## CaS2C2O6Cl6 [R-3]
rev-vdW-DF2 results
remark: doubtful
harmonic mean of the directional hole effective masses: 3.186 m₀